DFT results

We ran HSE06 hybrid DFT on In4Al3P6As (Cm) (on the lattice of In4Al3P6Sb) and found that its calculated VBM–CBM gap is 2.00 eV.
We ran DFT (PBEsol) on LaAu5 (P6/mmm) and found that its calculated VBM–CBM gap is 0.00 eV.
We ran r2SCAN meta-GGA on HfZr4 (Immm) (+2% biaxial strain in the (010) plane) and found that its calculated VBM–CBM gap is 0.00 eV.
When ordered LiTlS0.5Te1.5 (C2) ((001)-plane biaxial strain: -0.5%) is calculated with GW (G₀W₀@r2SCAN), the calculated VBM–CBM gap is 1.54 eV.